Calculated properties

Calculations on Mg on Hf's site next to interstitial H in monoclinic HfO2 (P21/c) (charge -1, C1 symmetry, local vibrational mode: the 2nd highest of 3, a bend or wag of H across its bond to O) with HSE06 at r²SCAN's lattice yield a harmonic wavenumber of 1179 cm-1. Calculations on the O–B complex (Oᵢ–B_Si) in Si (charge -1, C1 but nearly Cs symmetry, local vibrational mode: the 2nd highest of 5) with HSE06 at r²SCAN's lattice yield a harmonic wavenumber (64-site cell, one k-point) of 688 cm-1. Calculations on a gain peak (mostly the free N-H stretch of weakly hydrogen-bonded NH2 bonded to Al and N) in the infrared difference spectrum (after less before, reacting groups only, field normal to the surface, 20 cm-1 line width) of the step N2H4(g) → N2H3* + H* (at two bonded surface atoms (bare Al and bare N)) on clean AlN(10-10) (1.2 nm² supercell) with r²SCAN+rVV10 (remark: the product may have lower forms) yield a harmonic wavenumber of 3436 cm-1. Calculations on the band of the bend of OH bonded to Ge (mixed with the rock of CH3 bonded to N; one mode per cell) at the reacting site after the step O-H* + Hf(NMe2)4 → O-Hf(NMe2)3* + HNMe2 on dimerized Ge(100)-(2×1) slab with one Ge–OH and one Ge–H bond per dimer (all Ge–OH on the same side of the row) (1.3 nm² supercell) with rev-vdW-DF2 (remark: the product may have lower forms) yield a harmonic wavenumber of 1067 cm-1. Calculations on the C–C complex (C_Si–C_N) in β-Si₃N₄ (charge +1, C1 symmetry, local vibrational mode: the 2nd highest of 4, in a phonon gap) with RPBE at r²SCAN's lattice (remark: its lab check passed, but had no case like this; the structure may be metastable in r2SCAN) yield a harmonic wavenumber (84-site cell, one k-point) of 808 cm-1. Calculations on a loss peak (mostly the Si-H stretch of SiH bonded to three C) in the infrared difference spectrum (after less before, reacting groups only, field normal to the surface, 20 cm-1 line width) of the step Si-H* + HfCl4 → Si-HfCl3* + HCl on H-passivated 4H-SiC(0001) with one H per top-layer Si atom (1.0 nm² supercell) with r²SCAN+rVV10 (remark: the product may have lower forms) yield a harmonic wavenumber of 2189 cm-1. With DFT (PBEsol), we obtain for the band of the O-H stretch of weakly hydrogen-bonded OH bonded to Si (one mode per cell) at the reacting site before the step O-H* + Hf(MeCp)2Me(OMe) → O-Hf(MeCp)2(OMe)* + CH4 on α-cristobalite SiO₂(101) slab bearing 4.9 single silanols (≡Si-OH) per square nanometer of surface (1.6 nm² supercell) (remark: such values missed their lab check in r2SCAN+rVV10) a harmonic wavenumber of 3493 cm-1. Calculations on the O–H complex (Oᵢ–Hᵢ) in bixbyite In₂O₃ (Ia-3, #206) (charge +1, C1 symmetry, local vibrational mode: the 3rd highest of 4, a bend or wag of H across its bond to O) with PBEsol at r²SCAN's lattice yield a harmonic wavenumber (80-site cell, one k-point) of 1085 cm-1. With RPBE at r²SCAN's lattice, we obtain for the vacancy–N complex (V_P–N_P) in InP (charge +3, Cs symmetry, local vibrational mode: the highest of 3, mainly a stretch of In-N) a harmonic wavenumber (64-site cell, one k-point) of 493 cm-1. Calculations on the H–Al complex (Hᵢ–Al_Hf) in HfZrO₄ (Pc, #7) (polar orthorhombic phase, Hf and Zr in alternate (001) planes, charge 0, C1 symmetry, local vibrational mode: the 2nd highest of 2, a bend or wag of H across its bond to O) with PBEsol at r²SCAN's lattice yield a harmonic wavenumber of 1091 cm-1. Calculations on the band of the bend of SiH bonded to two Cl and Si (the lower in wavenumber of 2 such; one mode per cell) at the reacting site after the step SiH2Cl2(g) → SiHCl2* + H* (at the two atoms of one dimer (bare Si and bare Si)) on clean Si0.25Ge0.75(001)-2×1 (2.5 nm² supercell) with r²SCAN+rVV10 (remark: the product may have lower forms) yield a harmonic wavenumber of 743 cm-1 and a harmonic wavenumber with D in place of H of 579 cm-1. Calculations on the H–vacancy complex (Hᵢ–V_W) in 2H-WSe₂ (P6₃/mmc, #194) (2H polytype, at the measured lattice, charge -1, C2v symmetry, local vibrational mode: the 3rd highest of 3, a bend or wag of H across its bonds to W and W) with RPBE (remark: the ground state's spin is unsure; may depend on the cell's size and k-points) yield a harmonic wavenumber of 761 cm-1.